First-principles data

| compound | symmetry | system | theory | remark | result |
|---|---|---|---|---|---|
| silicon | - | substitutional Cu dopant (CuSi), charge 0, spin 1/2, about Cs symmetry, nucleus: Cu with 4 Si at 2.28 to 2.37 Å, part of the defect, 2.37 Å from the atom with the most spin | hybrid DFT (HSE06) | not the lowest state that a search found; not HSE06's ground state; may be spin-contaminated; sensitive to the k-mesh | net spin on the atom (in its Voronoi cell) 0.173 electrons; net s spin on the atom (in its PAW sphere) -0.002 electrons; net p spin on the atom (in its PAW sphere) 0.035 electrons; net d spin on the atom (in its PAW sphere) 0.042 electrons |
| amorphous HfO2 with 6.7 OH per nm² | - | C atom (bonded to 2 O and C) of intact adsorbed tBuCOOH, coverage 0.84 per nm² | HSE06 ΔSCF on r2SCAN+rVV10 geometries | its lab check passed, but had no case like this; one small patch, and a learned potential made the glass; at best metastable, as a reacted form is lower; less sure, as electrons probably drifted into a level that the hole pulls down | core-level C 1s binding energy (from the vacuum level of the adsorbate-free surface, calibrated to one measured line) 293.92 eV |
| free-standing (111) slab of nonpolar orthorhombic (Pbcn) Hf0.5Zr0.5O2 with 4 cation layers | - | hkl relative to a 4.9 Å × 5.7 Å × 5.2 Å cell, alternating Hf and Zr cation planes, unpassivated | r2SCAN+rVV10 | not checked against measurements; it may have no barrier to the lower form; only metastable | mean cation Bader charge in cation layer 1 (counted from the face with the higher vacuum level) 2.62 e; mean cation Bader charge in cation layer 2 (counted from the face with the higher vacuum level) 2.68 e; mean cation Bader charge in cation layer 3 (counted from the face with the higher vacuum level) 2.68 e; mean cation Bader charge in cation layer 4 (counted from the face with the higher vacuum level) 2.63 e |
| isolated system of one neutral platinum atom and one neutral gold atom | - | lowest potential curve found, separated-atom asymptote set to zero | scalar-relativistic MP2 | not checked against measurements; lacks spin-orbit coupling, which matters here | interaction energy (2 Å apart) 0.273 eV; interaction energy (2.2 Å apart) -1.958 eV; interaction energy (2.4 Å apart) -2.527 eV |
| vapor-phase abstraction reaction of AlCl3 with hydrogen atoms producing AlCl2 and HCl | - | - | ωB97X-D3(BJ) | - | Hirshfeld charge on the Al in the first product 0.41 e; H-Cl distance (new bond in the second product) 1.28 Å; H-Cl Mayer bond order (new bond in the second product) 0.99 |
| aqueous oxidation of the Si-H bond of Si-H at a corner of a ten-atom cage cut from silicon and capped with H, as on a (111) face (a cluster model of silicon) by H2O2 | - | 3 more waters included explicitly, 1 mol dm⁻³ etchant, oxidation proceeds stepwise | ωB97M-V/C-PCM//B3LYP-D4 | this method missed its lab check | Gibbs energy barrier at 25 °C (largest rise from the reactants or any minimum reached first) 150.4 kJ/mol; log10 of the Eyring rate per bond in s⁻¹ (25 °C, 1 mol/L of etchant) -13.6 |
| B on the Si site at the (112)[1-10] symmetric tilt grain boundary in C11b MoSi2 | - | A = 0.82 nm² per solute | DFT (r2SCAN) | not checked against measurements | Rice-Wang change in the work of separation per solute atom (negative if embrittling) (solute at its most stable site on either fracture surface) 0.74 eV; change in the work of separation per area (solute at its most stable site on either fracture surface) 0.14 J/m²; free-surface segregation energy from a substitutional site in bulk MoSi2 (negative if bound) (solute at its most stable site on either fracture surface) -0.60 eV |
| amorphous In-Zn oxide (In:Zn = 1:3) | - | In atom (bonded to 5 O; 3.58 Å from the defect) at an O vacancy holding one H (charge -1; as H on metal; the missing O was bonded to 1 In and 3 Zn; nearest metals Zn at 1.5 Å, Zn at 1.7 Å, Zn at 1.8 Å, Zn at 2.6 Å and Zn at 2.9 Å) | HSE06 on r2SCAN geometries | such values missed their lab check, which had only other elements; a learned potential made the glass; metals trap two of the electrons, and in HSE06 such forms are almost never as stable as charge +1 | quadrupole coupling C_Q of ¹¹⁵In -125 MHz |
| zinc selenide | F-43m, #216 | (110) antiphase boundary, laterally translated relative to the ideal structure, repeat distance of 30 Å | DFT (r2SCAN) | not checked against measurements | computed band gap narrowing 1.064 eV; valence band edge relative to the perfect crystal's 0.677 eV; conduction band edge relative to the perfect crystal's -0.388 eV |
| the asymmetric 48.2° grain boundary (5 -7 1)/(-1 -1 1) (Σ15) in CsCl-type IrAl | - | - | PBEsol + Landauer transport | the same calculation in r2SCAN missed its lab check on pure metals' clean boundaries; may not be converged | specific resistance 7.36 fΩ m²; mean electron reflection probability (incident from the (5 -7 1) grain) 71.0 %; mean electron reflection probability (incident from the (-1 -1 1) grain) 69.7 %; Landauer conductance per area 0.09560 ×10¹⁵ S/m² |
| Si at the fcc Cu Σ17(410)[001] symmetric tilt grain boundary | - | most energetically favourable interstice, solute density of one atom per 0.79 nm² | DFT (r2SCAN) | this method missed its lab check | segregation energy from a substitutional site in bulk Cu (negative if bound) -0.04 eV |
| amorphous MoO3 with 4.1 OH per nm² (a model of molybdenum's native oxide) | - | reaction BuPO3H2 → O2P(OH)Bu* + H* (by O-H scission; BuPO3H2 = butylphosphonic acid), 1.46 nm² cell | r2SCAN+rVV10 | one patch of a glass that a learned potential made; the path is probably at a poor site | length of the new H-O bond in the product 1.04 Å; length of the new O-Mo bond in the product 1.92 Å |
| near-interface N_C defect in SiO2/4H-SiC(11-20) | - | 4H-SiC side, 2.4 Å from interface no. 1 | HISS | one site in one model; the same calculation in HSE06 missed its lab check | transition level above valence band of 4H-SiC (+1/0) 1.89 eV; transition level above valence band of 4H-SiC (0/-1) 2.40 eV |
| amorphous layers of HfO2 and SiO2 between TiN(001) contacts with 1.7 × 10¹⁴ cm⁻² of additional oxygen | - | Si atom (bonded to 4 O at 1.63 to 1.67 Å; 2.3 Å from the defect's centre; 3.5 Å into the amorphous SiO2 from the electrode's outer plane) at interstitial H (2.3 Å into the amorphous SiO2 from the electrode's outer plane) in a stack | PBEsol ΔSCF on r2SCAN geometries | atoms' shifts narrowly missed their lab check; one small model of the interface; the shift's zero is unsure by a few tenths of an eV; the frozen core made Si's shifts 12% too large in test molecules | core-level Si 2p binding-energy shift (relative to the mean line 3 to 5.5 Å from the metal in the amorphous SiO2 without the defect) 0.68 eV; initial-state part of the Si 2p shift (relative to the mean line 3 to 5.5 Å from the metal in the amorphous SiO2 without the defect) 0.61 eV; final-state (screening) part of the Si 2p shift (relative to the mean line 3 to 5.5 Å from the metal in the amorphous SiO2 without the defect) 0.07 eV |
| the gas-phase reaction TaF4(OtBu) → TaF4 + OtBu | - | - | a collision-limit estimate on r2SCAN-D4//PBE0-D3(BJ) | not checked against measurements | log10 of an upper bound on the high-pressure rate constant in s⁻¹ (200 °C) -29.7; log10 of an upper bound on the high-pressure rate constant in s⁻¹ (300 °C) -21.0; log10 of an upper bound on the high-pressure rate constant in s⁻¹ (400 °C) -15.0 |
| filled Re3B-type V3PN | - | - | DFT (r2SCAN) | not checked against measurements | squared Drude plasma energy (along a) 15.6 eV²; squared Drude plasma energy (along b) 8.62 eV²; squared Drude plasma energy (along c) 15.6 eV² |